First-principles data

DFT-r2SCAN run on tetragonal Ir1 Pd1 Y2 (space group P4/mmm, no. 123) finished: ε2^inter(0.5 eV) = 38, ε2^inter(0.75 eV) = 22, ε2^inter(1 eV) = 25, ε2^inter(1.25 eV) = 21, ε2^inter(1.5 eV) = 15, ε2^inter(2 eV) = 9.0